DFT results

Within DFT-r2SCAN, Ni at the Σ13 (320)[001] symmetric tilt grain boundary in fcc Cu (solute on the Cu site 2.7 Å away from the interface plane, boundary area of 0.69 nm² per solute atom) (remark: this method missed its lab check) is found to have a segregation energy from a substitutional site in bulk Cu (negative if bound) of 0.04 eV.